Calculated properties

At the HSE06 on r2SCAN geometries (VASP) level, interstitial Au atom at an intrinsic stacking fault (ISF) on (111) in silicon (space group No. 227) (net charge +1, measured from its minimum-energy position in the bulk) (remark: not checked against measurements) shows an E_seg (0.0 Å from the fault midplane, coordinated by 6 Si) of -0.256 eV.

At the HSE level, ScZn12 (space group No. 139) (r2SCAN-optimized geometry) shows an a-axis ρ₀λ figure of merit in the constant-mean-free-path approximation of 20.1 ×10⁻¹⁶ Ω m², a c-axis ρ₀λ figure of merit in the constant-mean-free-path approximation of 10.8 ×10⁻¹⁶ Ω m² and a ρ·λ (constant-MFP model, with ρ taken as 3/Tr σ) of 15.6 ×10⁻¹⁶ Ω m².

At the ωB97X-D3(BJ) level, gaseous SnF3(OH)⁺ (doublet, cation of: trifluoro(hydroxo)tin) shows a zero-point energy EZP of 0.470 eV, an ω_min (harmonic) of 87 1/cm and a highest ν_harm of 3565 1/cm.

According to rev-vdW-DF2, the reaction AlCl3* + ScBr3* → AlBrCl3* + ScBr2* on Al/Sc-terminated Al3Sc(111) (remark: this method missed its lab check; only an estimate, as no saddle converged; further bonds break past the saddle; the top lies below the separated reactants or products) has a barrier height from the separately adsorbed reactants of 0.58 eV.

At the PBE0-D3(BJ)//ωB97X-D3(BJ) level, the gas-phase dissociative ionization e⁻ + CH2=C=O → CO + CH2⁺ + 2 e⁻ (parent molecule: ketene) shows a minimum energy thermochemically required for the reaction at 0 K of 14.09 eV.

At the r2SCAN+rVV10//rev-vdW-DF2 level, the reaction IrCl(CO)3(g) + 3/2 SiH2Cl2(g) → IrSi(s) + 1/2 SiCl2(g) + 3 CO(g) + 3 HCl(g) (remark: this method missed its lab check, putting depositions too far uphill) shows a reaction energy without zero-point or thermal corrections of 2.94 eV, a ΔG_rxn (200 °C, each gas at 1 bar) of 0.20 eV, a ΔG_rxn (300 °C, each gas at 1 bar) of -0.33 eV and a ΔG_rxn (400 °C, each gas at 1 bar) of -0.85 eV.

At the PBE0-D3(BJ)/SMD//B3LYP-D4 level, aqueous Ga-As scission with H3PO4 as the etching species (Ga(OH)2(H2O)-AsH2 cluster for GaAs) (1 further explicit water, etchant at 1 mol/L, a path on which the metal first binds the new group) (remark: this method missed its lab check; the change with temperature is unreliable; the metal has fewer neighbors than in many solids, so may react far more easily than its film; the metal may hold too few waters; ωB97M-V's barriers on metals are below measured ones) shows a log10(k_Eyring/s⁻¹) per bond at 80 °C with 1 mol/L etchant of 4.6 and a log10(k_Eyring/s⁻¹) per bond at 160 °C with 1 mol/L etchant of 6.3.

According to HSE, H_i defect in amorphous Ga-Zn oxide, cation ratio Ga:Zn = 1:2 (156-atom cell, configuration 6) (remark: a learned potential made the glass; the activation energy is too high, to judge by measurements; a lower path may be missing) has a long-range migration enthalpy Em from the ground-state site, q = +1 of 1.36 eV.

According to LC-ωPBE-D3(BJ)/SMD//B3LYP-D4, the aqueous cleavage of the Si-O bond of Si(OH)2-O in the ring Si(OH)2O(SiH2O) (a cluster model of strained SiO2) by H3PO4 (3 further explicit waters, etchant at 1 mol/L, associative path) (remark: this method missed its lab check; the change with temperature is unreliable) has a log10(k_Eyring/s⁻¹) per bond at 80 °C with 1 mol/L etchant of 7.4 and a log10(k_Eyring/s⁻¹) per bond at 160 °C with 1 mol/L etchant of 6.5.

At the transition-state theory on r2SCAN+rVV10 level, the reaction Mo(NtBu)2(NMe2)2 → Mo(NtBu)2(NMe2)* + NMe2* (Mo(NtBu)2(NMe2)2 = bis(tert-butylimido)bis(dimethylamido)molybdenum) on clean Mo(110) surface (1.54 nm² slab cell, gas phase at 10 Pa) (remark: this method missed its lab check on sticking probabilities; with estimated vibrations) shows a log10 of the net rate per site in s⁻¹ at 150 °C, ignoring competing reactions of 4.1, a log10 of the net rate per site in s⁻¹ at 250 °C, ignoring competing reactions of 4.1, a log10 of the net rate per site in s⁻¹ at 350 °C, ignoring competing reactions of 3.9 and a log10 of the net rate per site in s⁻¹ at 450 °C, ignoring competing reactions of 3.6.

At the rev-vdW-DF2 level, c-[CCCH(O)CHCHCH]* → CHCHCHCCCHO* on Rh(211) (remark: not checked against measurements) shows a reaction energy E_rxn, non-interacting separate adsorbates of -0.16 eV.

At the r2SCAN+rVV10 level, SiH2I2 adsorbed at the a-Si3N4 surface with 4.3 nm⁻² NH2 and 4.3 nm⁻² NH (not dissociated, surface concentration 0.86E14 cm-2) (remark: partly dissociated, with a bond stretched by over 18%; one small patch, and a learned potential made the glass; the surface is metastable, as it has a lower form) shows an E_def,surf of 0.69 eV, a ΔE_def of the adsorbate of 1.63 eV, an interaction energy (E_int) of the distorted fragments, adsorbate and surface of -3.36 eV, a nonlocal dispersion component of E_ads of -0.41 eV, a ΔZPE_ads of 0.05 eV and a highest adsorbate harmonic frequency of 2292 1/cm.